Computed values

harmonic transition-state theory on optB88-vdW//rev-vdW-DF2 predicts that the MoF6 + Al → MoF5 + AlF reaction with all species adsorbed on Mo(321) (remark: the same calculation in rev-vdW-DF2 missed its lab check on barriers; only an estimate, as no saddle converged; a reactant or product has no intact minimum) has a 300 °C reverse rate constant per site at unit coverages, log10(k/s⁻¹) of -8.9.

harmonic transition-state theory on rev-vdW-DF2 gives the decomposition of the CuH adsorbate to Cu and H adatoms on aluminum-terminated theta-CuAl2(001) (remark: this method missed its lab check on barriers; the surface itself rearranges; a lower minimum than the products' lies just after the saddle) a 300 °C reverse rate constant per site at unit coverages, log10(k/s⁻¹) of 12.1.